At the r²SCAN level, NiRh3Ga4 in Fmmm shows a formation energy from the elements of -0.6 eV/atom.